Computed values

With rev-vdW-DF2, we obtain for solid C9H27ClGe4 (SMILES [CH3][Ge]([CH3])([CH3])[Ge]([Cl])([Ge]([CH3])([CH3])[CH3])[Ge]([CH3])([CH3])[CH3]) (molecular crystal, space group Pa-3, 8 formula units per primitive cell, hypothetical packing copied from the Si analogue) a mean Ge-Cl bond length of 2.276 Å, a mean Ge-C bond length of 1.970 Å, a mean Ge-Ge bond length of 2.451 Å, a shortest intermolecular H-H contact of 2.33 Å, a shortest intermolecular Cl-H contact of 2.98 Å and a shortest intermolecular C-H contact of 2.94 Å.